gas-phase reaction HfCpCl3 → HfCl3 + Cp by CCSD(T)//PBE0-D3(BJ) (remark: not checked against measurements) -> BDE_298 438.3 kJ/mol